Calculated properties

With HSEsol, we obtain for a (001)-oriented tetragonal MgCu4P2 surface (P42/mnm) (film thickness 3.7 Å) (remark: doubtful) an E_vac − E_CBM of 4.21 eV. Calculations on a (11-20)-oriented rhombohedral Cd2Zn2S3Se surface (R3m) (film thickness 6.0 Å) with HSE06 yield an E_vac − E_CBM of 3.59 eV. With r2SCAN+rVV10, we obtain for a (101)-oriented tetragonal BaCaPb surface (P4/nmm) (film thickness 8.9 Å) an E_vac − E_CBM of 3.67 eV. Calculations on a freestanding sheet of monoclinic CoCrS2Br2 (P21/m) (2L) with rev-vdW-DF2 yield an E_vac − E_CBM of 5.80 eV.